With PBEsol, we obtain for Zn4La4As3P (Imm2) a polycrystalline P-wave velocity of 4.611 km s⁻¹, a transverse wave speed c_T in a polycrystalline solid of 2.668 km s⁻¹ and an elastic Debye temperature θ_D of 318.0 K.
With MACE-MPA-0 (machine-learned potential), we obtain for scandium rhodium selenide (ScRhSe) (F-43m) a polycrystalline P-wave velocity of 4.975 km s⁻¹, a transverse wave speed c_T in a polycrystalline solid of 2.221 km s⁻¹ and an elastic Debye temperature θ_D of 279.4 K.
Calculations on LaY3Sc4Sb4 (I4mm) with PBEsol yield a polycrystalline P-wave velocity of 4.722 km s⁻¹, a transverse wave speed c_T in a polycrystalline solid of 2.681 km s⁻¹ and an elastic Debye temperature θ_D of 301.5 K.
Calculations on Ta2Co3Ru3 (Fmmm) with PBEsol yield a polycrystalline P-wave velocity of 5.910 km s⁻¹, a transverse wave speed c_T in a polycrystalline solid of 3.187 km s⁻¹ and an elastic Debye temperature θ_D of 450.1 K.